* KU4O9(OH)3 (R3): r2SCAN+U V/N 14.5 Å³ per atom
* CdSnSeBr2 (Pnma): HSE06 computed energy gap 2.53 eV
* Sr3LaCo2O8 (Amm2): r2SCAN+U V/N 13.0 Å³ per atom
* La4ThP3S2 (I4/mmm): PBEsol, quasi-harmonic to first order PBEsol coefficient of linear thermal expansion (CLTE) at room temperature, averaged over the three axes 7.8 ×10⁻⁶ K⁻¹, PBEsol mean coefficient of linear thermal expansion (CLTE) between 300 and 1000 K 8.3 ×10⁻⁶ K⁻¹, thermodynamic Gruneisen parameter γth from PBEsol at room temperature 1.35
* Sc2RuCd (P4/mmm): r2SCAN formation energy from the elements -0.54 eV/atom
* Tl2ScCrF6 (I4/mmm): r2SCAN+U density ρ 6.17 g/cc, signed distance to the hull of all other phases (positive above) 161 meV atom⁻¹
* Li2WO4 (I4/mmm): HSE06 computed minimum direct band gap 2.24 eV, density ρ 5.90 g/cc
* IrSeBr (C2/m): HSE06 computed minimum direct band gap 1.79 eV
* Li2AgBi (F-43m): PBE formation energy from the elements -0.37 eV/atom
* DyB2O4I (P-1): r2SCAN+rVV10 (remark: 4f moments left out) magnetization M 0.00 μ_B/atom
* Cs3As (Fm-3m): HSE06 computed minimum direct band gap 1.79 eV
* Rb3TbI6 (C2): r2SCAN+rVV10 (remark: 4f moments left out) magnetization M 0.00 μ_B/atom
* TlPbF3 (P4/nmm): r2SCAN+rVV10 density ρ 8.25 g/cc, signed distance to the hull of all other phases (positive above) 16 meV atom⁻¹, atomization energy per atom 3.92 eV/atom
* Ni2SbTe3 (P2_1): r2SCAN+rVV10 computed energy gap 0.00 eV
* Li4Mn2N2S (I4/mmm): r2SCAN+rVV10 formation energy from the elements -0.83 eV/atom
* Cs2Co2O5 (Cmce): r2SCAN+U density ρ 4.13 g/cc, signed distance to the hull of all other phases (positive above) 105 meV atom⁻¹